hexagonal ThGa2 (P6/mmm); DFT-PBEsol (remark: without LO-TO splitting); highest optical phonon frequency at Γ 266 1/cm